Simulation summary

## KAlMo2O8 [P-3m1], +2.4% biaxial strain in the (0001) plane
GGA-PBE results
volume: 17.1 Å³/atom